Q: What does r2SCAN give for one impact of a neutral 75 eV Ar atom on bare W(110) (incident along the normal, aimed at a point 0.1 Å from the middle of the widest gap between the top atoms, on a line that passes 1.57 Å from W at the top and 1.73 Å from W at the top, slab at 0 K, at the moment of the greatest force on the projectile) (remark: not checked against measurements; one trajectory, not a mean)?
A: The potential energy referenced to the undisturbed surface and a distant projectile is 51.53 eV.

Q: What does r2SCAN give for one impact of a neutral 25 eV C atom on clean β-Si3N4 (0001) surface after reconstruction (impacting along the normal, in-plane distances 1.78 Å from N (0.8 Å below the top) and 0.46 Å from Si (1.9 Å below the top), at 0 K, when the force on the projectile peaks) (remark: not checked against measurements; one trajectory, not a mean)?
A: The potential energy referenced to the undisturbed surface and a distant projectile is 16.37 eV.